formula & space group & functional & result \\
\hline
Ag$_{7}$Se$_{3}$F & Cm, No. 8 & r2SCAN meta-GGA & mean atoms-in-molecules (AIM) charge on Ag 0.35 e; mean atoms-in-molecules (AIM) charge on Se -0.57 e; mean atoms-in-molecules (AIM) charge on F -0.77 e \\
Sr$_{3}$Pt$_{8}$In & R3m, No. 160 & r2SCAN meta-GGA & mean atoms-in-molecules (AIM) charge on Sr 1.38 e; mean atoms-in-molecules (AIM) charge on Pt -0.61 e; mean atoms-in-molecules (AIM) charge on In 0.69 e \\
Ni$_{4}$Pd$_{5}$Ag & P4/mmm, No. 123 & r2SCAN meta-GGA & mean atoms-in-molecules (AIM) charge on Ni 0.29 e; mean atoms-in-molecules (AIM) charge on Pd -0.25 e; mean atoms-in-molecules (AIM) charge on Ag 0.10 e \\
Rh$_{7}$IrPt$_{4}$ & P$\bar{3}$m1, No. 164 & r2SCAN meta-GGA & mean atoms-in-molecules (AIM) charge on Rh 0.10 e; mean atoms-in-molecules (AIM) charge on Ir -0.04 e; mean atoms-in-molecules (AIM) charge on Pt -0.16 e \\
MoCuP$_{2}$ & P6$_{3}$/mmc, No. 194 & r2SCAN meta-GGA & mean atoms-in-molecules (AIM) charge on Mo 0.94 e; mean atoms-in-molecules (AIM) charge on Cu 0.38 e; mean atoms-in-molecules (AIM) charge on P -0.66 e \\
Sr$_{2}$Rh$_{2}$As$_{2}$N & C2/m, No. 12 & r2SCAN meta-GGA & mean atoms-in-molecules (AIM) charge on Sr 1.42 e; mean atoms-in-molecules (AIM) charge on Rh -0.12 e; mean atoms-in-molecules (AIM) charge on As -0.65 e; mean atoms-in-molecules (AIM) charge on N -1.29 e \\
(ClO$_{2}$)NbF$_{6}$ & Pmmn, No. 59 & r2SCAN+rVV10 & mean atoms-in-molecules (AIM) charge on Nb 3.16 e; mean atoms-in-molecules (AIM) charge on Cl 2.48 e; mean atoms-in-molecules (AIM) charge on O -0.86 e; mean atoms-in-molecules (AIM) charge on F -0.65 e \\
La$_{3}$Ni$_{2}$Ru$_{2}$P$_{4}$ & P$\bar{3}$m1, No. 164 & r2SCAN meta-GGA & mean atoms-in-molecules (AIM) charge on La 1.53 e; mean atoms-in-molecules (AIM) charge on Ni -0.35 e; mean atoms-in-molecules (AIM) charge on Ru -0.09 e; mean atoms-in-molecules (AIM) charge on P -0.93 e \\
Sr$_{2}$MgPt$_{3}$Al$_{4}$ & P$\bar{4}$m2, No. 115 & r2SCAN meta-GGA & mean atoms-in-molecules (AIM) charge on Sr 1.37 e; mean atoms-in-molecules (AIM) charge on Mg 1.45 e; mean atoms-in-molecules (AIM) charge on Pt -3.00 e; mean atoms-in-molecules (AIM) charge on Al 1.20 e \\
GaAlSn & F-43m & r2SCAN meta-GGA & mean atoms-in-molecules (AIM) charge on Ga -0.20 e; mean atoms-in-molecules (AIM) charge on Al 0.91 e; mean atoms-in-molecules (AIM) charge on Sn -0.71 e \\
Ba$_{2}$GaAlTe$_{5}$ & Cmc2$_{1}$, No. 36 & r2SCAN+rVV10 & mean atoms-in-molecules (AIM) charge on Ba 1.39 e; mean atoms-in-molecules (AIM) charge on Ga 0.69 e; mean atoms-in-molecules (AIM) charge on Al 1.86 e; mean atoms-in-molecules (AIM) charge on Te -1.06 e \\
La$_{4}$MgIr & F$\bar{4}$3m, No. 216 & r2SCAN meta-GGA & mean atoms-in-molecules (AIM) charge on La 0.76 e; mean atoms-in-molecules (AIM) charge on Mg -0.68 e; mean atoms-in-molecules (AIM) charge on Ir -2.20 e \\